Calculated properties

Ni(iPr-amd)2* → Ni(CH3CH(CH2)NC(CH3)NCH(CH3)CH3)(iPr-amd)* + H* on Al/Ni-terminated NiAl(110) at a CH3CH(CH2)CH3 precoverage of 1.8 nm⁻², 1.64 nm² cell, iPr-amd: N,N'-diisopropylacetamidinate / harmonic transition-state theory on r2SCAN+rVV10//rev-vdW-DF2 (remark: the same calculation in rev-vdW-DF2 missed its lab check on clean surfaces' barriers; any barrier to entering the layer is left out; may be too fast, as any rise to the separated fragments isn't counted) / log10 of the reaction probability per collision from the gas (300 °C, if the layer doesn't block it) -2.5
clean Si0.5Ge0.5(100)-p(2×2) surface with buckled dimers, one impact of a neutral 35 eV Ar atom, impact along the surface normal, aimed at 0.1 Å from the centre of the broadest gap between the top-lying atoms, b = 0.51 Å relative to Ge 2.9 Å below the top and b = 1.52 Å relative to Ge 4.3 Å below the top, slab at 0 K, depths from the host's highest atom, sign negative above it / r2SCAN molecular dynamics (remark: one trajectory, not a mean) / distance from the projectile to its nearest atom (at 1 fs) 3.89 Å / distance from the projectile to its nearest atom (at 6 fs) 3.56 Å / distance from the projectile to its nearest atom (at 11 fs) 3.04 Å / distance from the projectile to its nearest atom (at 16 fs) 2.60 Å / distance from the projectile to its nearest atom (at 21.2 fs) 2.26 Å / distance from the projectile to its nearest atom (at 26.8 fs) 1.90 Å
interstitially incorporated H close to where the SiO2 film meets the Si(001) substrate in model 2, Δz = 1.4 Å into Si from interface 1, 2 Si bonded in the +1 state, 1 Si in the -1 state / DFT-HSE06 (remark: one site in one model; shallow levels aren't counted; includes a wider rearrangement of the stack) / stable charge with the Fermi level at the VBM of Si 1 e / stable charge with the Fermi level at the CBM of Si -1 e
cubic Y2O3 in Ia-3, no. 206, defect pair of a missing oxygen atom and a substitutional hafnium impurity at the yttrium site (VO–HfY), charge 0, spin 1/2, on the Y site with 6 O at a mean 2.28 Å, about C1 symmetry, nucleus: Y with 5 O at 2.24 to 2.35 Å, with the most spin / DD-PBE0 on HSE06 geometries / net spin on the atom (in its Voronoi cell) 0.208 electrons
parallel bilayer of H-WTe2 on PtS2 midway between AbC AbA and AbC BcB stacking, anion positions in capital letters, lowest plane first, strained to remove the lattice mismatch / rev-vdW-DF2 (remark: not checked against measurements; sensitive to the choice of valence shells) / energy relative to AbC AbA stacking 13.92 meV per unit cell / interlayer spacing between the facing atomic planes 3.267 Å
a Si vacancy near the interface of SiO2 on relaxed Si0.25Ge0.75(001), 1.0 Å into the Si0.25Ge0.75 from interface 1, at a site bonded to 1 Ge + 1 O + 2 Si, Fermi level at the VBM of Si0.25Ge0.75, against Si / HISS (remark: one site in one model; includes a wider rearrangement of the stack; not converged with the cell's size; not checked against measurements) / formation energy (charge -2) 4.12 eV
a single Mn adatom at a close-packed step of V(110) / RPBE (remark: the same calculation in r2SCAN+rVV10 missed its lab check on barriers; functionals disagree on its spin) / hopping barrier on the upper terrace 0.165 eV / hopping barrier along the step's foot 0.214 eV / barrier for descending the step by a hop, from its upper edge 0.527 eV / Ehrlich-Schwoebel barrier by a hop (descent saddle less terrace saddle) 0.868 eV / barrier for descending the step by exchange, from its upper edge 0.053 eV / Ehrlich-Schwoebel barrier by exchange (descent saddle less terrace saddle) 0.394 eV
SiO2 film on (11-20)-oriented 4H-SiC, C atom (bonded to 2 C at 1.64 to 1.65 Å and 1 Si at 1.82 Å; 0.7 Å from the defect's centre; 1.2 Å into the 4H-SiC from the interface) at a Si vacancy (charge -2; 0.7 Å into the 4H-SiC from the interface) in a stack / HSE06 ΔSCF (remark: atoms' shifts narrowly missed their lab check; one small model of the interface; atoms move off their sites; not converged with the cell's size) / core-level C 1s binding-energy shift (relative to the mean line inside the 4H-SiC without the defect) 0.72 eV